According to r2SCAN, a Zn atom (bonded to 4 O; to 3 O without the defect; 3.04 Å from the defect) at an O vacancy holding one H (charge -1; as H on metal; the missing O was bonded to 1 In, 1 Ga and 1 Zn; nearest metals Zn at 1.6 Å, In at 2.0 Å, Ga at 2.5 Å, Zn at 3.1 Å and Zn at 3.5 Å) in amorphous InGaZnO<sub>4</sub> quenched at 270 K/ps (remark: not checked against measurements; a learned potential made the glass; it may ionize in a larger cell; metals trap two of the electrons, and in HSE06 such forms are almost never as stable as charge +1; includes a lasting rearrangement of the glass; without the cell's charged background, about 0.2 eV higher per unit of positive charge; with the core hole its sign may differ) has an initial-state Zn 1s core-level shift (CLS) from the mean Zn binding energy in the defect-free film of -0.40 eV and a ΔE<sub>B</sub>(Zn 1s, initial state) with respect to the same site in the defect-free cell of -0.56 eV. According to r2SCAN, a Zn atom (bonded to 5 O; 3.69 Å from the defect) at interstitial H (charge -1; as H on metal; nearest metals Ga at 1.8 Å, Zn at 1.9 Å, In at 2.0 Å, Ga at 3.3 Å and Zn at 3.7 Å) in amorphous oxide with a metal composition of In:Ga:Zn = 2:2:1 (remark: not checked against measurements; a learned potential made the glass; usually not the lowest form at this charge; without the cell's charged background, about 0.2 eV higher per unit of positive charge; with the core hole its sign may differ) has an initial-state Zn 1s core-level shift (CLS) from the mean Zn binding energy in the defect-free film of -0.40 eV and a ΔE<sub>B</sub>(Zn 1s, initial state) with respect to the same site in the defect-free cell of -0.09 eV. At the r2SCAN level, a Zn atom (bonded to 5 O; 3.99 Å from the defect) at interstitial H (charge -1; as a hydroxyl; nearest metals Zn at 2.6 Å, Zn at 2.6 Å, Ga at 2.6 Å, Ga at 2.6 Å and In at 2.9 Å) in amorphous oxide with a metal composition of In:Ga:Zn = 1:1:2 (remark: not checked against measurements; a learned potential made the glass; metals trap two of the electrons, and in HSE06 such forms are almost never as stable as charge +1; includes a lasting rearrangement of the glass; without the cell's charged background, about 0.2 eV higher per unit of positive charge; with the core hole its sign may differ) shows an initial-state Zn 1s core-level shift (CLS) from the mean Zn binding energy in the defect-free film of -0.27 eV and a ΔE<sub>B</sub>(Zn 1s, initial state) with respect to the same site in the defect-free cell of -0.06 eV. According to r2SCAN, a Zn atom (bonded to 4 O; 3.17 Å from the defect) at interstitial H (charge -1; as H on metal; nearest metals Zn at 1.6 Å, Zn at 1.6 Å, In at 2.7 Å, Zn at 3.1 Å and Zn at 3.2 Å) in amorphous oxide with a metal composition of In:Ga:Zn = 1:3:6 (remark: not checked against measurements; a learned potential made the glass; usually not the lowest form at this charge; includes a lasting rearrangement of the glass; without the cell's charged background, about 0.2 eV higher per unit of positive charge; with the core hole its sign may differ) has an initial-state Zn 1s core-level shift (CLS) from the mean Zn binding energy in the defect-free film of -0.24 eV and a ΔE<sub>B</sub>(Zn 1s, initial state) with respect to the same site in the defect-free cell of -0.23 eV. At the r2SCAN level, a Zn atom (bonded to 4 O; 3.76 Å from the defect) at an O vacancy holding two H (charge +2; as one H on metal and a hydroxyl; the missing O was bonded to 4 Zn; nearest metals Zn at 2.0 Å, Zn at 2.3 Å, Zn at 2.3 Å, Zn at 2.3 Å and Zn at 3.5 Å) in amorphous oxide with a metal composition of In:Ga:Zn = 1:1:4 (remark: not checked against measurements; a learned potential made the glass; without the cell's charged background, about 0.2 eV higher per unit of positive charge; with the core hole its sign may differ) shows an initial-state Zn 1s core-level shift (CLS) from the mean Zn binding energy in the defect-free film of 0.15 eV and a ΔE<sub>B</sub>(Zn 1s, initial state) with respect to the same site in the defect-free cell of -0.02 eV. According to r2SCAN, a Zn atom (bonded to 4 O; 3.89 Å from the defect) at an O vacancy (charge 0; the missing O was bonded to 4 In; nearest metals In at 1.5 Å, In at 2.1 Å, In at 2.2 Å, In at 2.6 Å and Zn at 3.7 Å) in amorphous oxide with a metal composition of In:Ga:Zn = 5:1:6 (remark: not checked against measurements; a learned potential made the glass; with the core hole its sign may differ) has an initial-state Zn 1s core-level shift (CLS) from the mean Zn binding energy in the defect-free film of 0.07 eV and a ΔE<sub>B</sub>(Zn 1s, initial state) with respect to the same site in the defect-free cell of 0.15 eV. According to r2SCAN, a Zn atom (bonded to 4 O; 2.13 Å from the defect) at an O vacancy (charge +2; the missing O was bonded to 3 In and 1 Zn; nearest metals In at 2.1 Å, Zn at 2.1 Å, In at 2.3 Å, In at 2.7 Å and In at 3.3 Å) in amorphous In-Ga-Zn oxide (In:Ga:Zn = 2:1:2) (remark: not checked against measurements; a learned potential made the glass; without the cell's charged background, about 0.2 eV higher per unit of positive charge; with the core hole its sign may differ) has an initial-state Zn 1s core-level shift (CLS) from the mean Zn binding energy in the defect-free film of -0.37 eV and a ΔE<sub>B</sub>(Zn 1s, initial state) with respect to the same site in the defect-free cell of -0.39 eV. At the r2SCAN level, a Zn atom (bonded to 4 O; 3.93 Å from the defect) at an O vacancy holding one H (charge +1; as H on metal; the missing O was bonded to 3 In and 1 Zn; nearest metals Zn at 2.0 Å, In at 2.1 Å, In at 2.2 Å, In at 2.7 Å and Zn at 2.8 Å) in indium zinc oxide (amorphous, 1 In per 3 Zn) (remark: not checked against measurements; a learned potential made the glass; without the cell's charged background, about 0.2 eV higher per unit of positive charge; with the core hole its sign may differ) shows an initial-state Zn 1s core-level shift (CLS) from the mean Zn binding energy in the defect-free film of 0.11 eV and a ΔE<sub>B</sub>(Zn 1s, initial state) with respect to the same site in the defect-free cell of 0.03 eV. According to r2SCAN, a Zn atom (bonded to 4 O; 3.05 Å from the defect) (the lower in shift of 2 such) at an O vacancy holding two H (charge 0; as two H on metals; the missing O was bonded to 2 Ga and 1 Zn; nearest metals Ga at 1.9 Å, Zn at 1.9 Å, Ga at 2.2 Å, Ga at 2.8 Å and In at 3.6 Å) in amorphous In-Ga-Zn oxide (In:Ga:Zn = 2:1:1) (remark: not checked against measurements; a learned potential made the glass; includes a lasting rearrangement of the glass; with the core hole its sign may differ) has an initial-state Zn 1s core-level shift (CLS) from the mean Zn binding energy in the defect-free film of -0.28 eV and a ΔE<sub>B</sub>(Zn 1s, initial state) with respect to the same site in the defect-free cell of -0.05 eV. According to r2SCAN, a Zn atom (bonded to 4 O; 2.47 Å from the defect) at an O vacancy (charge +2; the missing O was bonded to 1 Ga and 3 Zn; nearest metals Zn at 2.0 Å, Zn at 2.3 Å, Zn at 2.5 Å, Ga at 3.2 Å and Ga at 3.2 Å) in amorphous Ga-Zn oxide (Ga:Zn = 1:1) (remark: not checked against measurements; a learned potential made the glass; includes a lasting rearrangement of the glass; without the cell's charged background, about 0.2 eV higher per unit of positive charge; with the core hole its sign may differ) has an initial-state Zn 1s core-level shift (CLS) from the mean Zn binding energy in the defect-free film of 0.94 eV and a ΔE<sub>B</sub>(Zn 1s, initial state) with respect to the same site in the defect-free cell of 0.56 eV. According to r2SCAN, a Zn atom (bonded to 4 O; 3.50 Å from the defect) at an O vacancy (charge +2; the missing O was bonded to 3 Ga; nearest metals Ga at 2.5 Å, Ga at 2.6 Å, Ga at 2.8 Å, Zn at 3.5 Å and Ga at 3.6 Å) in amorphous oxide with a metal composition of In:Ga:Zn = 1:2:1 (remark: not checked against measurements; a learned potential made the glass; includes a lasting rearrangement of the glass; without the cell's charged background, about 0.2 eV higher per unit of positive charge; with the core hole its sign may differ) has an initial-state Zn 1s core-level shift (CLS) from the mean Zn binding energy in the defect-free film of -0.14 eV and a ΔE<sub>B</sub>(Zn 1s, initial state) with respect to the same site in the defect-free cell of -0.13 eV. At the r2SCAN level, a Zn atom (bonded to 5 O; to 4 O without the defect; 2.42 Å from the defect) at an O vacancy holding two H (charge 0; as two H on metals; the missing O was bonded to 2 Ga and 1 Zn; nearest metals Ga at 1.8 Å, Zn at 2.0 Å, Zn at 2.5 Å, Zn at 2.6 Å and Zn at 3.5 Å) in gallium zinc oxide (amorphous, 1 Ga per 2 Zn) (remark: not checked against measurements; a learned potential made the glass; includes a lasting rearrangement of the glass; with the core hole its sign may differ) shows an initial-state Zn 1s core-level shift (CLS) from the mean Zn binding energy in the defect-free film of -0.12 eV and a ΔE<sub>B</sub>(Zn 1s, initial state) with respect to the same site in the defect-free cell of -0.17 eV.